First-principles data

- NaKRbSb (P6₃mc, hexagonal): r2SCAN meta-GGA average electron effective mass 0.16 m₀
- CaF2-type FeSi₂, (001)-plane biaxial strain: +2.4%: HSE06 hybrid DFT DOS near E_F (about ±0.2 eV) 0.627 states/eV per atom, average v_F 5.610 10⁵ m/s, energy relative to the unstrained structure 7.068 meV per atom, direction-averaged in-plane stress σ_ip (positive for tension) 3.681 GPa
- Ta3Mg (P4/mmm), on the lattice of Ta3In: GGA-PBEsol (remark: without LO-TO splitting) highest optical phonon frequency at Γ 287 1/cm
- ordered Mo₀.₇₅W₀.₂₅O₃ (Cm, monoclinic), +2.4% equibiaxial strain in (001), other strain components zero: HSE06 hybrid DFT computed lowest direct band-gap energy E_dir 2.827 eV
- ordered AlP₀.₄As₀.₄Sb₀.₂ (I4̄m2, tetragonal): GFN1-xTB (tight binding) (remark: without LO-TO splitting) highest optical phonon frequency at Γ 409 1/cm
- In₄ZnP₄S (R3m, rhombohedral): PET-OMat-S (machine-learned potential) cell volume per atom 25.4 A^3/atom
- Ti₂ZrN (C2/m, monoclinic): DFT-LDA DOS near E_F (about ±0.4 eV) 0.632 states/eV per atom
- Ba₂Zn₂SiAl (P6̄m2, hexagonal), in the Ba₂Zn₂SiSn lattice: HSE06 hybrid DFT computed band gap E_g 0.00 eV
- ordered ZnGe₀.₅Si₀.₅Sb₁.₅As₀.₅ (P1, triclinic): HSE06 hybrid DFT formation energy -0.09 eV atom⁻¹
- SrC2 (C2/m): r2SCAN meta-GGA lowest ω_opt(Γ) (< 0 if imaginary) 63.27 1/cm, average ε_∞ 3.358, directionally averaged long-wavelength refractive index 1.833
- ordered PbS₀.₆Se₀.₄ (R3̄m, rhombohedral): CAM-B3LYP computed lowest direct band-gap energy E_dir 3.191 eV
- ordered Mg₀.₂₅Cd₀.₅Zn₀.₂₅Te (Pmm2, orthorhombic): evGW@r²SCAN computed band gap E_g 2.40 eV
- PbSnAcKSe₄ (I4̄m2, tetragonal): PET-MAD-S 1.6 (machine-learned potential) (remark: doubtful: the cell and its end members may not have kept one structure) ΔH_mix relative to KAcPb₂Se₄ (I4/mmm) and KAcSn₂Se₄ (I4/mmm) 0.843 meV per atom
- CrRbS₂ (R3m, rhombohedral), +2% equibiaxial strain in (101̄0), other strain components zero: revTPSS computed band gap E_g 1.37 eV
- 1T-VSe₂, (0001)-plane biaxial strain: -1.6%: rVV10 lowest ω_opt(Γ) (< 0 if imaginary) 137.3 1/cm
- SnSr₄S₅ (R3̄m, rhombohedral): PBEsol0 single-crystal elastic constant C33 91.96 GPa, single-crystal elastic constant C44 45.65 GPa, ν (Hill average) 0.246, polycrystalline P-wave velocity 5.096 km/s, polycrystalline transverse sound velocity 2.959 km/s, Debye characteristic temperature from elastic data 329.0 K